Calculated properties

Task: estimate the r²SCAN+rVV10 with HSE06 band edges result for an Ac₂O₃(0001) (P-3m1)/InP(111)A (F-43m) junction, fit 2.
Answer: valence-band offset (film minus the substrate) -2.01 eV and conduction-band offset (film minus the substrate) 1.49 eV

Task: estimate the r²SCAN+rVV10 with HSE06 band edges result for a Mg₂Sn(111) (Fm-3m)/Rb₂PbCl₆(111) (Fm-3m) junction.
Answer: valence-band offset (film minus the substrate) 2.65 eV and conduction-band offset (film minus the substrate) 0.414 eV

Q: What does r²SCAN+rVV10 with HSE06 band edges give for F-43m ZrCoBi(110) on Pnma GeSe(001)?
A: The valence-band offset (film minus the substrate) is -0.465 eV and the conduction-band offset (film minus the substrate) is -0.501 eV.

Q: What does r²SCAN+rVV10 with HSE06 band edges give for a GaSe(0001) (P-6m2)/ScPO₄(100) (I4₁/amd) junction?
A: The valence-band offset (film minus the substrate) is 3.63 eV and the conduction-band offset (film minus the substrate) is -1.30 eV.

Q: What does r²SCAN+rVV10 with HSE06 band edges give for I4/mmm Tb2O2Te(101) on Fd-3m Si(111) (remark: 4f levels left out)?
A: The valence-band offset (film minus the substrate) is -0.0750 eV and the conduction-band offset (film minus the substrate) is 0.574 eV.

Q: What does r²SCAN+rVV10 with HSE06 band edges give for a CaF₂(111) (Fm-3m)/BaTiO₃(100) (P4mm) junction?
A: The valence-band offset (film minus the substrate) is -2.77 eV and the conduction-band offset (film minus the substrate) is 3.44 eV.

Task: estimate the r²SCAN+rVV10 with HSE06 band edges result for a NdRhO₃(100) (Pnma)/AlP(110) (F-43m) junction (remark: 4f levels left out).
Answer: valence-band offset (film minus the substrate) -0.0415 eV and conduction-band offset (film minus the substrate) -0.0442 eV

Q: What does r²SCAN+rVV10 with HSE06 band edges give for a NaCl(100) (Fm-3m)/Ga₂Te₅(101) (I4/m) junction?
A: The valence-band offset (film minus the substrate) is -2.19 eV and the conduction-band offset (film minus the substrate) is 3.00 eV.

Q: What does r²SCAN+rVV10 with HSE06 band edges give for a ScAlCO(01-12) (R-3m)/RuSi(100) (P2₁3) junction?
A: The valence-band offset (film minus the substrate) is 0.133 eV and the conduction-band offset (film minus the substrate) is 0.605 eV.

Q: What does r²SCAN+rVV10 with HSE06 band edges give for a La₄O₄Se₃(010) (Amm2)/BaAl₂Te₄(100) (P4/nbm) junction?
A: The valence-band offset (film minus the substrate) is 0.356 eV and the conduction-band offset (film minus the substrate) is 0.573 eV.

Task: estimate the r²SCAN+rVV10 with HSE06 band edges result for a PbS(100) (Fm-3m)/NdPdBi(100) (F-43m) junction (remark: 4f levels left out).
Answer: valence-band offset (film minus the substrate) -0.991 eV and conduction-band offset (film minus the substrate) -0.761 eV

Task: estimate the r²SCAN+rVV10 with HSE06 band edges result for Pnma YAlO3(100) on Pnma YCrO3(100).
Answer: valence-band offset (film minus the substrate) -1.27 eV and conduction-band offset (film minus the substrate) 1.65 eV